{"compound": "SiOCH model surface of methylated a-SiO₂ (2.8 Si-CH₃/nm², 1.4 OH/nm²)", "system": "reaction O-H* + Ru(EtCp)(NC4H4) → O-Ru(NC4H4)* + EtCpH (Ru(EtCp)(NC4H4) = (ethylcyclopentadienyl)(pyrrolyl)ruthenium), lateral cell area: 1.45 nm²", "method": "optB88-vdW//r²SCAN+rVV10", "remark": "r2SCAN+rVV10 missed its lab check on barriers; a lower path may exist; one patch of a glass that a learned potential made; the slab may have a lower form", "reaction barrier from the adsorbed state [eV]": 2.27, "transition-state energy relative to the separated reactants [eV]": 0.99}
{"compound": "Si(100)(2×1)-H, one H atop each dimer atom", "system": "etch step (*Si)2SiCl2 → the surface without it + SiCl2(g) (SiCl2 leaving; once the site has reacted with 1 HCl), lateral cell area of 1.18 nm²", "method": "r²SCAN+rVV10", "remark": "this method missed its lab check on barriers; a spin crossing wasn't calculated; its electronic state is in doubt; the saddle may be that of another motion", "activation energy [eV]": 3.12, "Ea,rev (from the adsorbed products) [eV]": 0.06}
{"compound": "bare Ru(0001)", "system": "reaction EtSH → C2H5S* + H* (by C-H scission; EtSH = ethanethiol), 1.01 nm² cell", "method": "r²SCAN+rVV10", "remark": "this method missed its lab check on barriers; a lower path may exist", "reaction barrier from the adsorbed state [eV]": 0.57, "transition-state energy relative to the separated reactants [eV]": -1.37}
{"compound": "H-covered Si(001)-2×1, with its top three layers of Ge", "system": "reaction H* + H* → H2(g) (recombinative desorption) at the two atoms of one dimer (Ge-H and Ge-H), 2.36 nm² slab cell", "method": "rev-vdW-DF2//r²SCAN+rVV10", "remark": "r2SCAN+rVV10 missed its lab check on barriers; a higher saddle may lie on the way; other bonds change too; the surface rearranged as it relaxed", "activation energy [eV]": 1.97, "activation energy of the reverse reaction starting from the adsorbed products [eV]": 1.07}
{"compound": "clean a-HfO₂ surface", "system": "reaction SiMe3(NMe2) → SiMe3* + NMe2* (SiMe3(NMe2) = (dimethylamino)trimethylsilane), lateral cell area: 1.19 nm²", "method": "ωB97M-V//r²SCAN+rVV10", "remark": "r2SCAN+rVV10 missed its lab check on barriers; a lower path may exist; one patch of a glass that a learned potential made", "reaction barrier from the adsorbed state [eV]": 0.74, "transition-state energy relative to the separated reactants [eV]": -1.17}
{"compound": "fluorinated m-ZrO₂(1̄11) with 18.0 F/nm²", "system": "ligand transfer F* + BCl3 → Cl* + BFCl2, which hands Cl to a top Zr atom (originally bonded to 5 F and 3 O), lateral cell area of 1.33 nm²", "method": "r²SCAN+rVV10", "remark": "this method missed its lab check on barriers; a higher saddle may lie on the way; the starting site has a lower form; the surface is metastable, as it has a lower form", "energy barrier from the adsorbed state [eV]": 0.45, "transition-state energy relative to the separated reactants [eV]": 0.00, "reverse reaction barrier with an intermediate as the initial state [eV]": 0.17}
{"compound": "bare α-Al2O3(0001)", "system": "etch step *Al + *OH + HBr(g) → *Al-Br + H2O(g) (HBr turning OH into H2O; once the site has reacted with 1 HBr), 1.37 nm² cell", "method": "HSE06-D3(BJ)//r²SCAN+rVV10", "remark": "not checked against measurements; the barrier may be largely the molecule's release from another site", "activation energy Ea with respect to the adsorbed reactant state [eV]": 0.72, "transition-state energy relative to the separated reactants [eV]": -0.30, "reverse barrier height measured from the adsorbed product state [eV]": 0.67, "overall activation barrier including desorption (largest uphill energy difference from any state to a later one) [eV]": 1.56}
{"compound": "H-passivated Si(001)-2×1, except at the reaction site, with a single subsurface Ga atom just below that site", "system": "reaction Ge2H6(g) → GeH3* + GeH3* (dissociative adsorption) at the two atoms of one dimer (bare Si and bare Si), 2.36 nm² slab cell", "method": "r²SCAN+rVV10", "remark": "this method missed its lab check on barriers", "energy barrier measured from the adsorbed state [eV]": 0.52, "transition-state energy relative to the separated reactants [eV]": 0.06, "overall activation energy, largest rise from any state to a later one [eV]": 0.52}
{"compound": "amorphous Si3N4 with 4.3 NH2 and 4.3 NH per nm²", "system": "reaction MoCl5 → MoCl5* (in which the surface's Si-N bond parts), 1.16 nm² cell", "method": "HSE06-D3(BJ)//r²SCAN+rVV10", "remark": "r2SCAN+rVV10 missed its lab check on barriers; includes a surface proton's move; its edge-sharing tetrahedra may be unusually reactive; one patch of a glass that a learned potential made; the slab has a lower form", "reaction barrier from the adsorbed state [eV]": 1.63}